Calculated properties

O vacancy with Mg in place of Hf beside it near the interface of amorphous HfO2 on amorphous SiO2, d_int = 1.2 Å (in a-HfO2, from interface #1)
functional: HISS
remark: one site in one model; a metastable level in HSE06; the glass itself may hold the carrier; a nearby site is lower; a lower state of another sort isn't counted; the same calculation in HSE06 missed its lab check
0/-1 CTL referenced to the VBM of amorphous HfO2: 5.90 eV